First-principles data

According to PBEsol, an ordered Cd0.8Hg0.2Se0.4Te0.6(010) slab (space group R3m) (6.7 Å thick) has a calculated E_gap of 1.3 eV.
According to HSE06, magnesium beryllium zinc telluride (MgBeZn2Te4) (space group P3m1) has a calculated E_gap of 2.6 eV.